mBEEF predicts that a neutral N vacancy (next to 3 Ga and 1 In) in In2Ga3Al2N7 (space group Cm) (42-atom cell, from the pure elements) (remark: doubtful: it includes the strain energy of another functional's geometry) has an E<sub>form</sub> of 3.2 eV.

optB88-vdW predicts that a neutral Ga vacancy (6-fold site) in MgZnGa4O8 (space group R3m) (56-atom cell, from the pure elements) (remark: doubtful: it includes the strain energy of another functional's geometry) has an E<sub>form</sub> of 8.7 eV.

DFT-r2SCAN predicts that a V<sub>Ta</sub><sup>0</sup> center in TaRh<sub>2</sub> (space group P6<sub>3</sub>/mmc) (Rh-rich environment, 36 atoms per supercell) has an E<sub>form</sub> of -1.2 eV.

DFT-HSE06 predicts that an O<sub>i</sub><sup>0</sup> center in In<sub>3</sub>Al<sub>3</sub>P<sub>4</sub>Sb<sub>2</sub> (space group P1) (supercell size: 24 atoms, reference: pure elements) (remark: doubtful: it includes the strain energy of another functional's geometry) has an E<sub>form</sub> of -1.6 eV.

PET-MAD-S 1.6 (machine-learned potential) gives a Zr<sub>Ru</sub><sup>0</sup> center (14-fold site) in ZrV<sub>4</sub>Ru<sub>5</sub> (space group P4/mmm) (supercell size: 40 atoms, reference: pure elements) an E<sub>form</sub> of 0.8 eV.

DFT-PBEsol predicts that a Cu<sub>Pt</sub><sup>0</sup> center (site 3 of 3) in Pt<sub>5</sub>Cu<sub>7</sub> (space group C2/m) (Pt-rich environment, 36 atoms per supercell) has an E<sub>form</sub> of 0.2 eV.

BEEF-vdW predicts that a Ti<sub>P</sub><sup>0</sup> center in TiPt<sub>5</sub>P (space group P4/mmm) (supercell size: 28 atoms, reference: pure elements) (remark: doubtful: it includes the strain energy of another functional's geometry) has an E<sub>form</sub> of -0.2 eV.

AM05 predicts that a Pt<sub>Zn</sub><sup>0</sup> center (site 3 of 3) in PtZn<sub>3</sub> (space group C2/m) (Pt-rich environment, 32 atoms per supercell) (remark: doubtful: it includes the strain energy of another functional's geometry) has an E<sub>form</sub> of -1.0 eV.

r2SCAN+D4 gives a V<sub>O</sub><sup>0</sup> center (next to 2 Al, 1 Cu and 1 In) in Cu<sub>2</sub>InAlO<sub>4</sub> (space group Pmma) (supercell size: 32 atoms, reference: pure elements) an E<sub>form</sub> of 4.2 eV.

vdW-DF2 gives a Hg<sub>Se</sub><sup>0</sup> center (next to 1 Hg and 3 Zn) in Hg<sub>3</sub>Zn<sub>3</sub>S<sub>4</sub>Se<sub>2</sub> (space group Cm) (supercell size: 36 atoms, reference: pure elements) (remark: doubtful: it includes the strain energy of another functional's geometry) an E<sub>form</sub> of 2.6 eV.

SevenNet-0 (machine-learned potential) predicts that a V<sub>Cd</sub><sup>0</sup> center (site 2 of 2) in Mg<sub>3</sub>Cd<sub>2</sub>ZnSe<sub>6</sub> (space group P3m1) (supercell size: 48 atoms, reference: pure elements) has an E<sub>form</sub> of 2.4 eV.

PET-OMAD-S (machine-learned potential) gives a V<sub>Se</sub><sup>0</sup> center (site 2 of 3) in Cd<sub>2</sub>SSe (space group Pm) (supercell size: 24 atoms, reference: pure elements) an E<sub>form</sub> of 2.6 eV.

DFT-PBEsol predicts that a La<sub>i</sub><sup>0</sup> center in La<sub>3</sub>W<sub>2</sub>N<sub>6</sub> (space group I4/mmm) (supercell size: 33 atoms, reference: pure elements) has an E<sub>form</sub> of 3.8 eV.

DFT-PBEsol predicts that a neutral Ca vacancy (next to 2 Ag and 6 Ga) in Ca6AgGa5 (space group Cmmm) (36-atom cell, from the pure elements) (remark: doubtful) has an E<sub>form</sub> of 1.9 eV.

r2SCAN+rVV10 predicts that a Ru<sub>i</sub><sup>0</sup> center in Zr<sub>2</sub>RuGe<sub>2</sub> (space group P4/mbm) (supercell size: 30 atoms, reference: pure elements) has an E<sub>form</sub> of 1.5 eV.

optB88-vdW gives an In<sub>Se</sub><sup>0</sup> center (next to 1 Ge and 3 In) in SnGeIn<sub>4</sub>Se<sub>8</sub> (space group R3m) (supercell size: 28 atoms, reference: pure elements) (remark: doubtful: it includes the strain energy of another functional's geometry) an E<sub>form</sub> of 1.2 eV.

PET-OMat-S (machine-learned potential) predicts that a V<sub>B</sub><sup>0</sup> center in Mg<sub>2</sub>Pt<sub>6</sub>B (space group Fm-3m) (supercell size: 36 atoms, reference: pure elements) has an E<sub>form</sub> of 1.8 eV.

DFT-PBEsol gives a V<sub>N</sub><sup>0</sup> center (site 2 of 4) in ditungsten trinitride (W<sub>2</sub>N<sub>3</sub>) (space group Cm) (W-rich environment, 30 atoms per supercell) an E<sub>form</sub> of 1.7 eV.

DFT-HSE06 predicts that an O<sub>i</sub><sup>0</sup> center in Sc<sub>3</sub>PTe (space group P-1) (supercell size: 30 atoms, reference: pure elements) (remark: doubtful: it includes the strain energy of another functional's geometry) has an E<sub>form</sub> of -5.5 eV.

DFT-r2SCAN gives a V<sub>Sn</sub><sup>0</sup> center in BaMg<sub>6</sub>Sn<sub>2</sub> (space group P4/mmm) (supercell size: 36 atoms, reference: pure elements) an E<sub>form</sub> of 1.6 eV.

DFT-r2SCAN predicts that a V<sub>Mg</sub><sup>0</sup> center (site 3 of 3) in Mg<sub>7</sub>Zn (space group P3m1) (Mg-rich environment, 72 atoms per supercell) has an E<sub>form</sub> of 0.8 eV.

PET-OMat-S (machine-learned potential) gives a neutral Cu interstitial in Al5P2Sb3 (space group I-4m2) (50-atom cell, from the pure elements) an E<sub>form</sub> of 1.1 eV.

MS1 predicts that a Ge<sub>Sn</sub><sup>0</sup> center (site 3 of 6) in Sn<sub>6</sub>Ge<sub>7</sub>Si<sub>3</sub> (space group Pm) (supercell size: 32 atoms, reference: pure elements) (remark: doubtful: it includes the strain energy of another functional's geometry) has an E<sub>form</sub> of -0.3 eV.

DFT-PBEsol gives a Zr<sub>i</sub><sup>0</sup> center in Ba<sub>2</sub>ZrTiO<sub>6</sub> (space group P4mm) (supercell size: 30 atoms, reference: pure elements) (remark: doubtful: the cell isn't fully relaxed) an E<sub>form</sub> of 5.7 eV.

DFT-r2SCAN gives a Mg<sub>i</sub><sup>0</sup> center in MgNi<sub>2</sub>O<sub>5</sub> (space group C222<sub>1</sub>) (supercell size: 32 atoms, reference: pure elements) an E<sub>form</sub> of -4.1 eV.

DFT-PBEsol gives a V<sub>Al</sub><sup>0</sup> center (site 3 of 4) in InGa<sub>2</sub>Al<sub>5</sub>N<sub>8</sub> (space group Pmm2) (supercell size: 32 atoms, reference: pure elements) (remark: doubtful) an E<sub>form</sub> of 6.9 eV.

PET-MAD-S 1.6 (machine-learned potential) predicts that a Ca<sub>Pt</sub><sup>0</sup> center (8-fold site) in Ca<sub>4</sub>Pt<sub>3</sub>Ag (space group R-3m) (supercell size: 32 atoms, reference: pure elements) has an E<sub>form</sub> of 2.4 eV.

r2SCAN+rVV10 gives a V<sub>O</sub><sup>0</sup> center (next to 2 Al and 1 Sn) in Al<sub>2</sub>SnO<sub>5</sub> (space group Cmcm) (supercell size: 48 atoms, reference: pure elements) an E<sub>form</sub> of 4.2 eV.

optB88-vdW gives a Ti<sub>Pt</sub><sup>0</sup> center (site 1 of 2) in TiPt<sub>3</sub>Te<sub>8</sub> (space group P-3m1) (supercell size: 36 atoms, reference: pure elements) (remark: doubtful: it includes the strain energy of another functional's geometry) an E<sub>form</sub> of -0.8 eV.

DFT-HSE06 gives a V<sub>Ge</sub><sup>0</sup> center (site 2 of 3) in La<sub>2</sub>NiAu<sub>3</sub>Ge<sub>4</sub> (space group P-4m2) (supercell size: 30 atoms, reference: pure elements) (remark: doubtful: it includes the strain energy of another functional's geometry) an E<sub>form</sub> of 0.5 eV.

PET-OMat-S (machine-learned potential) gives a V<sub>Si</sub><sup>0</sup> center in NpAu<sub>2</sub>Si<sub>2</sub> (space group I4/mmm) (supercell size: 25 atoms, reference: pure elements) an E<sub>form</sub> of 1.0 eV.

BEEF-vdW gives a neutral Mg vacancy in MgScTiS4 (space group Imma) (28-atom cell, from the pure elements) (remark: doubtful: it includes the strain energy of another functional's geometry) an E<sub>form</sub> of 1.8 eV.